Simulation summary

With scalar-relativistic LDA, we obtain for the isolated neutral Na–Ar diatomic system (lowest state found, E(AB) − E(A) − E(B)) (remark: not checked against measurements) an interaction energy at a separation of 0.9 Å of 78.19 eV, an interaction energy at a separation of 1 Å of 55.52 eV, an interaction energy at a separation of 1.1 Å of 40.30 eV, an interaction energy at a separation of 1.2 Å of 29.00 eV, an interaction energy at a separation of 1.3 Å of 20.41 eV and an interaction energy at a separation of 1.4 Å of 14.08 eV.